Computed values

rock-salt CdO by PBE (remark: doubtful) => density of states within about 0.2 eV of the Fermi level 0.045 states/eV per atom, shear modulus (Hill average) 45.00 GPa, Young's modulus (Hill average) 120.7 GPa, elastic constant C11 183.8 GPa, elastic constant C12 98.17 GPa, Poisson's ratio (Hill average) 0.341
MoIrGe2 (space group No. 4), -0.8% (001) biaxial strain by PW91 => density of states within about 0.2 eV of the Fermi level 0.630 states/eV per atom
ordered MnS0.5Se0.5 (space group No. 187), at a pressure of 10 GPa by PBE (remark: doubtful) => density of states within about 0.2 eV of the Fermi level 0.325 states/eV per atom
TiTaAl2 (space group No. 47) by revPBE => density of states within about 0.2 eV of the Fermi level 0.617 states/eV per atom, mean Fermi velocity 4.200 10⁵ m/s
Au3CuSn4 (space group No. 10) by LDA => density of states within about 0.2 eV of the Fermi level 0.342 states/eV per atom
AuGaTe2 (space group No. 166) by r2SCAN => density of states within about 0.2 eV of the Fermi level 0.504 states/eV per atom, mean Fermi velocity 8.248 10⁵ m/s
Pt2Ge (space group No. 194), at a pressure of 10 GPa by PBE => density of states within about 0.2 eV of the Fermi level 0.696 states/eV per atom
YRu3Si2 (space group No. 191) by vdW-DF-cx => density of states within about 0.2 eV of the Fermi level 0.975 states/eV per atom
W4MoN5 (space group P-6m2), +1% uniaxial strain along [0001] by SCAN => density of states within about 0.2 eV of the Fermi level 0.508 states/eV per atom
TaNb2N3 (space group Immm) by r2SCAN+rVV10 => density of states within about 0.2 eV of the Fermi level 0.449 states/eV per atom
Sn2PbSi (space group No. 11), lattice parameters set to Sn2GeSi values by r2SCAN+rVV10 => density of states within about 0.2 eV of the Fermi level 0.348 states/eV per atom
Sr2TaSnO6 (space group P4/mmm), at 5 GPa by WC => density of states within about 0.2 eV of the Fermi level 0.393 states/eV per atom